DFT results

Q: What does DFT-r2SCAN give for In(SeO3)F [P-1]?
A: The energy separation ΔE to the next valence band is 0.48 eV.

Q: What does r2SCAN+rVV10 give for orthorhombic Rb2PdIBr3 [Amm2, No. 38]?
A: The energy separation ΔE to the next valence band is 0.22 eV.

Q: What does r2SCAN+rVV10 give for monoclinic potassium sodium silver arsenide (K3NaAg2As2) [Pm, No. 6]?
A: The energy separation ΔE to the next valence band is 0.16 eV.

Q: What does DFT-r2SCAN give for BaZn2Hf2O7 [I4/mmm]?
A: The energy separation ΔE to the next valence band is 0.00 eV.

Task: estimate the r2SCAN+rVV10 result for C17H17N3O4 [P1].
Answer: energy separation ΔE to the next valence band 0.80 eV

Task: estimate the r2SCAN+rVV10 result for triclinic C8H6N2O5W [P-1, No. 2].
Answer: energy separation ΔE to the next valence band 0.00 eV

Q: What does r2SCAN+U give for Y2CoAlO6 [P21/c]?
A: The energy separation ΔE to the next valence band is 0.00 eV.

Q: What does DFT-r2SCAN give for monoclinic strontium tantalum oxide (Sr4Ta2O9) [P2_1/c, No. 14]?
A: The energy separation ΔE to the next valence band is 0.00 eV.

Q: What does r2SCAN+rVV10 give for tetragonal Sr3CaH4Br4 [P4mm, No. 99]?
A: The energy separation ΔE to the next valence band is 0.23 eV.

Q: What does r2SCAN+rVV10 give for YAuTe2 [R3m]?
A: The energy separation ΔE to the next valence band is 0.12 eV.

Task: estimate the DFT-r2SCAN result for CsBaInF6 [Imma].
Answer: energy separation ΔE to the next valence band 0.14 eV

Task: estimate the r2SCAN+rVV10 result for trigonal Mg2SBr2 [P-3m1, No. 164].
Answer: energy separation ΔE to the next valence band 0.00 eV